Computed values

HfTa2C3, film, in (001) orientation,, thickness ≈ 10 Å, indexed as {110} in the underlying cubic cell, Nb substituted for the outermost Ta
functional: DFT (PBE)
vacuum work function: 4.1 eV

Na4H3F [P4/mmm], (110) surface, 9.6 Å film
functional: DFT-LDA
electron affinity (EA): 1.2 eV